Computed values

Crystal; System; Functional; Remark; Result
tetragonal (P42/nmc) HfO2 with Tb on 6.25% of the cation sites and compensating vacancies on 1.56% of the O sites; stress-free, one quasi-random Hf30Tb2O63 cell; r²SCAN+rVV10; -; crystal volume per cation-sublattice site 33.17 Å^3
Y/W co-substituted Pca2₁ ZrO2 (Y on 12.5% of cation sites, W on 6.25% of cation sites); mechanically free, single SQS configuration Zr26Y4W2O64, uniform polarization flip, spacer layers turn polar and polar layers turn into spacers; r²SCAN+rVV10; -; "saddle-point volume per cation site 34.76 Å^3; calculated band gap (at the transition state) 2.91 eV"
layered hexagonal (held flat) AlN with Mg on 8.33% of the cation sites and Zr on 8.33% of the cation sites; clamped to the wurtzite phase's (0001) plane at +2% biaxial strain, one quasi-random Al40Mg4Zr4N48 cell; r²SCAN+rVV10; -; "crystal volume per cation-sublattice site 19.91 Å^3; lattice constant ratio (c/a) 1.355; average in-plane normal stress, (σ_1 + σ_2)/2, tension positive -16.3 GPa"
Si/Ti co-doped orthorhombic Pbcn HfO2 with 3.12% Si and 3.12% Ti on the cation sites; fully relaxed, single Hf30SiTiO64 SQS; r²SCAN+rVV10; -; crystal volume per cation-sublattice site 35.67 Å^3
rock salt AlN with Zn on 8.33% of the cation sites and Sn on 8.33% of the cation sites; stress-free, one quasi-random Al40Zn4Sn4N48 cell; r²SCAN+rVV10; -; crystal volume per cation-sublattice site 17.44 Å^3
wurtzite Al0.67Sc0.33N with Ca on 8.33% of the cation sites and Ti on 8.33% of the cation sites; stress-free, one quasi-random Al24Sc16Ti4Ca4N48 cell; r²SCAN+rVV10; -; "crystal volume per cation-sublattice site 24.24 Å^3; lattice constant ratio (c/a) 1.482; internal parameter u averaged over the cell 0.4049"
rs-ZnO with 2.08% Si and 2.08% charge-compensating vacancies on the cation sites; fully relaxed, single Zn46SiO48 SQS; r²SCAN+rVV10; -; crystal volume per cation-sublattice site 19.13 Å^3
tetragonal (P42/nmc) phase of HfO2 doped with Lu on 6.25% of cation sites, with 1.56% of the O sites vacant for charge compensation; in-plane lattice fixed to the polar phase's (001) plane at +2% biaxial strain, most stable orientation of this phase, one Hf30Lu2O63 special quasirandom structure; r²SCAN+rVV10; the tetragonal cell is distorted, and is tetragonal only on average; "crystal volume per cation-sublattice site 34.63 Å^3; average in-plane normal stress, (σ_1 + σ_2)/2, tension positive 3.8 GPa"
P21/c ZrO2 with 6.25% of the cations replaced by Sn; in-plane lattice fixed to the polar phase's (111) plane at 0% biaxial strain, most stable orientation of this phase, one Zr30Sn2O64 special quasirandom structure; r²SCAN+rVV10; the monoclinic phase is strongly distorted; "crystal volume per cation-sublattice site 35.57 Å^3; average in-plane normal stress, (σ_1 + σ_2)/2, tension positive 2.5 GPa"
polar orthorhombic (Pca21) ZrO2 with N on 3.12% of the anion sites and compensating vacancies on 1.56% of the O sites; (111) film at -2% biaxial strain, Zr32O61N2 cell, uniform polarization reversal through the tetragonal structure; r²SCAN+rVV10; -; "saddle-point volume per cation site 33.50 Å^3; calculated band gap (at the transition state) 3.74 eV"
rock salt AlN with Sr on 8.33% of the cation sites and Hf on 8.33% of the cation sites; stress-free, one quasi-random Al40Sr4Hf4N48 cell; r²SCAN+rVV10; -; crystal volume per cation-sublattice site 18.97 Å^3
polar orthorhombic (Pca21) ZrO2 with S on 3.12% of the anion sites; stress-free, Zr32O62S2 cell, uniform polarization reversal with the polar and spacer layers swapping roles; r²SCAN+rVV10; -; "saddle-point volume per cation site 35.01 Å^3; calculated band gap (at the transition state) 2.90 eV"
polar orthorhombic (Pca21) ZrO2 with Er on 6.25% of the cation sites and compensating vacancies on 1.56% of the O sites; film orientation (001), biaxial strain +2%, one Zr30Er2O63 SQS, switching path: uniform, via tetragonal; r²SCAN+rVV10; "the tetragonal structure is no minimum here, so the path may pass by others; 4f levels left out"; "saddle-point volume per cation site 35.23 Å^3; calculated band gap (at the transition state) 4.09 eV"
Ba/Mo co-substituted Pca2₁ ZrO2 (Ba on 3.12% of cation sites, Mo on 3.12% of cation sites); fully relaxed, one Zr30BaMoO64 SQS, uniform shift-across (SA) switching path through Pbcm, O passing through the cation planes; r²SCAN+rVV10; -; "saddle-point volume per cation site 33.64 Å^3; calculated band gap (at the transition state) 1.95 eV"
NaCl-type AlN with 25% Mg and 8.33% W substitution on the cation sublattice; fully relaxed, single Al32Mg12W4N48 SQS; r²SCAN+rVV10; -; crystal volume per cation-sublattice site 17.71 Å^3
antipolar orthorhombic (Pbca) HfO2 with Gd on 12.5% of the cation sites and compensating vacancies on 3.12% of the O sites; clamped to the polar phase's (111) plane at +2% biaxial strain, in its own lowest orientation, one quasi-random Hf28Gd4O62 cell; r²SCAN+rVV10; -; "crystal volume per cation-sublattice site 34.61 Å^3; average in-plane normal stress, (σ_1 + σ_2)/2, tension positive 5.5 GPa"
Al+V co-substituted HfO2 with the tetragonal P42/nmc structure (cation-site fractions: 9.38% Al, 9.38% V); fully relaxed, single Hf26Al3V3O64 SQS; r²SCAN+rVV10; the tetragonal cell is distorted, and is tetragonal only on average; crystal volume per cation-sublattice site 32.88 Å^3
sphalerite-type AlN with As on 4.17% of the anion positions; fully relaxed Al48N46As2 supercell; r²SCAN+rVV10; -; crystal volume per cation-sublattice site 21.53 Å^3
Ba/Nb co-substituted Pca2₁ ZrO2 (Ba on 3.12% of cation sites, Nb on 6.25% of cation sites); cell relaxed to zero stress, single Zr29Nb2BaO64 SQS, lowest-energy polarization inversion path found with no imposed uniformity, 32 f.u.; r²SCAN+rVV10; -; "saddle-point volume per cation site 34.49 Å^3; calculated band gap (at the transition state) 3.69 eV"
non-polar orthorhombic (Pbcn) HfO2 with Y on 6.25% of the cation sites and compensating vacancies on 1.56% of the O sites; clamped to the polar phase's (111) plane at +3% biaxial strain, in its own lowest orientation, one quasi-random Hf30Y2O63 cell; r²SCAN+rVV10; -; "crystal volume per cation-sublattice site 36.39 Å^3; average in-plane normal stress, (σ_1 + σ_2)/2, tension positive 4.5 GPa"
rs-ZnO with 4.17% La and 2.08% charge-compensating vacancies on the cation sites; fully relaxed, single Zn45La2O48 SQS; r²SCAN+rVV10; -; crystal volume per cation-sublattice site 19.97 Å^3
La/P co-substituted Pca2₁ Hf0.5Zr0.5O2 (La on 3.12% of cation sites, P on 3.12% of cation sites); fully relaxed, one Hf15Zr15LaPO64 SQS, uniform shift-across (SA) switching path through Pbcm, O passing through the cation planes; r²SCAN+rVV10; -; "saddle-point volume per cation site 33.34 Å^3; calculated band gap (at the transition state) 4.27 eV"
antipolar orthorhombic (Pbca) Hf0.5Zr0.5O2 doped with 12.5 cat.% Cr, charge-compensated by oxygen vacancies on 3.12% of the O sites; fully relaxed, single Hf14Zr14Cr4O62 SQS; r²SCAN+rVV10; -; "crystal volume per cation-sublattice site 32.68 Å^3; net cell spin moment with initial moments aligned parallel 12 μB"
antipolar orthorhombic (Pbca) Hf0.5Zr0.5O2 doped with 3.12 cat.% Sr, charge-compensated by oxygen vacancies on 1.56% of the O sites; in-plane lattice fixed to the polar phase's (001) plane at +1% biaxial strain, most stable orientation of this phase, one Zr16Hf15SrO63 special quasirandom structure; r²SCAN+rVV10; -; "crystal volume per cation-sublattice site 33.80 Å^3; average in-plane normal stress, (σ_1 + σ_2)/2, tension positive 2.4 GPa"